[r2SCAN+rVV10] pristine NiSi(010) in the Pnma setting with b as the smallest lattice parameter, surface Ni atom (bonded to H and 4 Si, and to Si of the adsorbate; 0.2 Å above the adsorbate-free surface's top heavy atom) beside intact adsorbed SiH3, θ = 0.89 nm⁻² (remark: the thin slab distorts; the surface is metastable, as it has a lower form; at best metastable, as a reacted form is lower): bond distance R(Ni–H) = 1.66 Å, min. Ni-Si bond distance = 2.26 Å, longest Ni-Si bond distance = 2.41 Å, Ni(surface)-Si(adsorbate) bond distance = 2.50 Å